DFT results

barium niobium oxide (Ba4Nb4O11) (space group #65) | r2SCAN meta-GGA | shear modulus: 87.2 GPa | Young's modulus: 222 GPa | Poisson ratio: 0.27 | density: 6.60 g/cm³ | hydrostatic bulk modulus: 157 GPa | universal anisotropy index: 0.22
Ca5Cu2Ag intermetallic (space group #140) | r2SCAN meta-GGA | shear modulus: 14.8 GPa | Young's modulus: 38.6 GPa | Poisson ratio: 0.30 | density: 3.26 g/cm³ | hydrostatic bulk modulus: 32.6 GPa | universal anisotropy index: 0.20
RbBiGeS4 (space group #14) | r2SCAN+rVV10 | shear modulus: 14.8 GPa | Young's modulus: 36.4 GPa | Poisson ratio: 0.23 | density: 4.37 g/cm³ | hydrostatic bulk modulus: 21.9 GPa | universal anisotropy index: 0.87 [expt.: RbBiGeS4 (monoclinic): density 4.287 g/cm³ (153 K, calculated from X-ray cell)]
TaNbO4 (space group Cmmm) | r2SCAN meta-GGA | shear modulus: 107 GPa | Young's modulus: 283 GPa | Poisson ratio: 0.32 | density: 7.95 g/cm³ | hydrostatic bulk modulus: 260 GPa | universal anisotropy index: 1.8
Nb3MoSeS7 (space group #160) | r2SCAN+rVV10 | shear modulus: 30.8 GPa | Young's modulus: 77.6 GPa | Poisson ratio: 0.26 | density: 4.80 g/cm³ | hydrostatic bulk modulus: 39.7 GPa | universal anisotropy index: 4.4
lanthanum bismuth oxide (La2BiO2) (space group #139) | r2SCAN meta-GGA | shear modulus: 31.3 GPa | Young's modulus: 80.7 GPa | Poisson ratio: 0.29 | density: 7.27 g/cm³ | hydrostatic bulk modulus: 63.2 GPa | universal anisotropy index: 0.38
Ca2MgTeO6 (space group #14) | r2SCAN meta-GGA | shear modulus: 82.3 GPa | Young's modulus: 206 GPa | Poisson ratio: 0.25 | density: 4.67 g/cm³ | hydrostatic bulk modulus: 140 GPa | universal anisotropy index: 0.10
CaZn2Al5 intermetallic (space group #71) | r2SCAN meta-GGA | shear modulus: 33.6 GPa | Young's modulus: 87.2 GPa | Poisson ratio: 0.30 | density: 3.47 g/cm³ | hydrostatic bulk modulus: 69.2 GPa | universal anisotropy index: 0.34
La2Fe2Si2N (space group #12) | r2SCAN meta-GGA | shear modulus: 49.8 GPa | Young's modulus: 125 GPa | Poisson ratio: 0.26 | density: 6.00 g/cm³ | hydrostatic bulk modulus: 82.9 GPa | universal anisotropy index: 1.8
ZrTe (space group P-6m2) | r2SCAN meta-GGA | shear modulus: 58.8 GPa | Young's modulus: 147 GPa | Poisson ratio: 0.25 | density: 7.49 g/cm³ | hydrostatic bulk modulus: 97.5 GPa | universal anisotropy index: 1.3
HfNb5 intermetallic (space group #65) | r2SCAN meta-GGA | shear modulus: 28.0 GPa | Young's modulus: 79.2 GPa | Poisson ratio: 0.42 | density: 9.55 g/cm³ | hydrostatic bulk modulus: 157 GPa | universal anisotropy index: 2.3
Ba6RhPt intermetallic (space group #148) | r2SCAN meta-GGA | shear modulus: 8.7 GPa | Young's modulus: 21.5 GPa | Poisson ratio: 0.24 | density: 4.82 g/cm³ | hydrostatic bulk modulus: 13.8 GPa | universal anisotropy index: 0.40
Sc3Co2In3 (space group Immm) | r2SCAN meta-GGA | shear modulus: 52.2 GPa | Young's modulus: 129 GPa | Poisson ratio: 0.24 | density: 6.52 g/cm³ | hydrostatic bulk modulus: 81.5 GPa | universal anisotropy index: 0.28
Zr4RuPd (space group P4/mmm) | r2SCAN meta-GGA | shear modulus: 56.9 GPa | Young's modulus: 150 GPa | Poisson ratio: 0.32 | density: 8.11 g/cm³ | hydrostatic bulk modulus: 134 GPa | universal anisotropy index: 0.26
zirconium titanium palladium antimonide (Zr2TiPd4Sb4) (space group #121) | r2SCAN meta-GGA | shear modulus: 44.6 GPa | Young's modulus: 118 GPa | Poisson ratio: 0.33 | density: 7.73 g/cm³ | hydrostatic bulk modulus: 113 GPa | universal anisotropy index: 0.19
YZnAl (space group P63/mmc) | r2SCAN meta-GGA | shear modulus: 60.1 GPa | Young's modulus: 143 GPa | Poisson ratio: 0.19 | density: 4.85 g/cm³ | hydrostatic bulk modulus: 73.2 GPa | universal anisotropy index: 0.50
Pr4C2Cl5 (space group #71) | r2SCAN meta-GGA | shear modulus: 22.9 GPa | Young's modulus: 57.6 GPa | Poisson ratio: 0.26 | density: 4.74 g/cm³ | hydrostatic bulk modulus: 39.4 GPa | universal anisotropy index: 1.4
LaCoPdSb2 (space group P4/nmm) | r2SCAN meta-GGA | shear modulus: 42.6 GPa | Young's modulus: 113 GPa | Poisson ratio: 0.33 | density: 8.65 g/cm³ | hydrostatic bulk modulus: 109 GPa | universal anisotropy index: 0.07
cadmium phosphide (CdP2) (space group #33) | r2SCAN meta-GGA | shear modulus: 30.1 GPa | Young's modulus: 77.6 GPa | Poisson ratio: 0.29 | density: 4.12 g/cm³ | hydrostatic bulk modulus: 61.8 GPa | universal anisotropy index: 0.21 [expt.: density 4.18 g/cm³ (α, single crystal, X-ray)]
Ca2Ag4Al5 intermetallic (space group #69) | r2SCAN meta-GGA | shear modulus: 36.9 GPa | Young's modulus: 94.2 GPa | Poisson ratio: 0.28 | density: 4.82 g/cm³ | hydrostatic bulk modulus: 69.3 GPa | universal anisotropy index: 0.74
Ti6Sn5 intermetallic (space group #194) | r2SCAN meta-GGA | shear modulus: 62.4 GPa | Young's modulus: 158 GPa | Poisson ratio: 0.26 | density: 6.90 g/cm³ | hydrostatic bulk modulus: 111 GPa | universal anisotropy index: 0.12
Cu3TeS3Cl (space group R3m) | r2SCAN meta-GGA | shear modulus: 17.5 GPa | Young's modulus: 47.9 GPa | Poisson ratio: 0.37 | density: 4.67 g/cm³ | hydrostatic bulk modulus: 60.3 GPa | universal anisotropy index: 2.7
Ti3Zn2In2 (space group Cmmm) | r2SCAN meta-GGA | shear modulus: 67.4 GPa | Young's modulus: 166 GPa | Poisson ratio: 0.23 | density: 6.89 g/cm³ | hydrostatic bulk modulus: 103 GPa | universal anisotropy index: 0.16
Y4CTe2 (space group #12) | r2SCAN+rVV10 | shear modulus: 43.9 GPa | Young's modulus: 109 GPa | Poisson ratio: 0.24 | density: 5.96 g/cm³ | hydrostatic bulk modulus: 66.8 GPa | universal anisotropy index: 0.80